First-principles data

formula & case & functional & remark & peak cross-section of the O K-edge absorption (1st of 3 peaks) [Mb] & peak cross-section of the O K-edge absorption (2nd of 3 peaks) [Mb] & peak cross-section of the O K-edge absorption (3rd of 3 peaks) [Mb] \\
\hline
non-crystalline In-Ga oxide of metal composition In:Ga = 1:5 & O atom (neighbours Ga at 1.79 Å (which has 4 O), Ga at 1.93 Å (5 O), In at 2.17 Å (6 O)), defect-free, quenched sample 3, rearranged to a lower form, 1 eV broadening, energy scale calibrated to ZnO's measured peak & r2SCAN with half a core hole & not checked against measurements; a learned potential made the glass & 1.24 & 0.91 & 0.86 \\